Calculations on Ta2AgCu intermetallic (space group No. 99) with DFT (PBEsol) yield a formation energy from the elements of 0.2 eV/atom. Calculations on Ba4MgSe5 (barium magnesium selenide) (space group No. 166) with DFT (PBEsol) yield a formation energy from the elements of -1.9 eV/atom. Calculations on In4Sb3P (space group No. 8) with DFT (PBEsol) yield a formation energy from the elements of -0.1 eV/atom. Calculations on Mn3Co4Sn intermetallic (space group No. 139) with DFT (PBEsol) yield a formation energy from the elements of 0.0 eV/atom. Calculations on indium orthoniobate (space group No. 65) with r²SCAN+D3(BJ) yield a formation energy from the elements of -2.5 eV/atom. With r²SCAN+rVV10, we obtain for barium aluminum niobate (space group No. 225) a formation energy from the elements of -3.3 eV/atom. Calculations on ZrTi3S8 (zirconium titanium sulfide) (space group No. 166) with SCAN (remark: doubtful: it includes the strain energy of another functional's geometry) yield a formation energy from the elements of -1.6 eV/atom. Calculations on CsSnTeS2 (space group No. 1) with r²SCAN-L yield a formation energy from the elements of -0.7 eV/atom. With WC, we obtain for SrSnSe2 (strontium tin selenide) (space group No. 166) (remark: doubtful: it includes the strain energy of another functional's geometry) a formation energy from the elements of -1.2 eV/atom. Calculations on Ba4Mg4CuAg3 (space group I4mm) with DFT (PBEsol) yield a formation energy from the elements of -0.1 eV/atom. Calculations on La3CuN (lanthanum copper nitride) (space group No. 123) with DFT (r2SCAN) yield a formation energy from the elements of -0.7 eV/atom. With DFT (LDA), we obtain for PtMnTe4 (space group P2/m) (remark: not the ground state; doubtful: it includes the strain energy of another functional's geometry) a formation energy from the elements of -0.2 eV/atom. Calculations on BaCaSr4In2O2 (space group I4/mmm) with MACE-MPA-0 (machine-learned potential) yield a formation energy from the elements of -1.3 eV/atom. Calculations on Cu2As (space group P4/nmm) with mBEEF yield a formation energy from the elements of 0.0 eV/atom. With PET-OMat-S (machine-learned potential), we obtain for CrTiSi3C5 (space group No. 156) a formation energy from the elements of 0.0 eV/atom. Calculations on RbCdYBr3Cl3 (space group No. 1) with LAK (remark: doubtful: it includes the strain energy of another functional's geometry) yield a formation energy from the elements of -2.1 eV/atom. With BLYP, we obtain for LuMoN3 (space group Ama2) (remark: doubtful: it includes the strain energy of another functional's geometry) a formation energy from the elements of -1.1 eV/atom. Calculations on SrAl2O4 (space group Pnma) with rMS-RPBEl (remark: doubtful: it includes the strain energy of another functional's geometry) yield a formation energy from the elements of -2.7 eV/atom. Measurements on SrAl2O4 (α, P21) find a formation enthalpy of -2338.9 kJ/mol (298 K). With hybrid DFT (HSE06), we obtain for K6Au2IBr3 (space group No. 5) (remark: doubtful: it includes the strain energy of another functional's geometry) a formation energy from the elements of -1.3 eV/atom. Calculations on LiCd2AlS4 (lithium cadmium aluminum sulfide) (space group No. 121) with hybrid DFT (HSE06) yield a formation energy from the elements of -1.1 eV/atom. With DFT (r2SCAN), we obtain for Mn2InC2 (manganese indium carbide) (space group No. 65) (remark: not the ground state; doubtful) a formation energy from the elements of 0.4 eV/atom. With MS-B86bl, we obtain for Pd4AuSn intermetallic (space group No. 5) a formation energy from the elements of -0.4 eV/atom. Calculations on CsKLi2Te2 (cesium potassium lithium telluride) (space group No. 99) with DFT (r2SCAN) yield a formation energy from the elements of -1.3 eV/atom. With DFT (LDA), we obtain for YNi4Al intermetallic (space group No. 65) a formation energy from the elements of -0.6 eV/atom.